crystal  symmetry  system  method  result
MgB2C2  Pnnm, #58  -  r2SCAN + spin-orbit coupling  intrinsic electrical conductivity divided by the relaxation time at 900 K 0.00061 ×10¹⁸ per Ω m s
ordered In0.125Al0.875N  Cm, #8  -  r2SCAN  average self-force constant of In 339 N/m; average self-force constant of Al 331 N/m; average self-force constant of N 327 N/m
LaBi3S6  P21/m, #11  electron carriers  HSE06 + spin-orbit coupling  600 K Seebeck coefficient when doped to 1e+18 carriers per cubic centimeter -584 uV/K; 600 K Seebeck coefficient when doped to 1e+19 carriers per cubic centimeter -387 uV/K; 600 K Seebeck coefficient when doped to 1e+20 carriers per cubic centimeter -197 uV/K; 600 K Seebeck coefficient when doped to 1e+21 carriers per cubic centimeter -29 uV/K
LaGa3(BO3)4  R32, #155  electron carriers  r2SCAN + spin-orbit coupling  900 K Seebeck coefficient when doped to 1e+18 carriers per cubic centimeter -762 uV/K; 900 K Seebeck coefficient when doped to 1e+19 carriers per cubic centimeter -564 uV/K; 900 K Seebeck coefficient when doped to 1e+20 carriers per cubic centimeter -366 uV/K; 900 K Seebeck coefficient when doped to 1e+21 carriers per cubic centimeter -170 uV/K